ErBiO₃ (space group R3c); r²SCAN; atomic volume: 15.5 Å³ per atom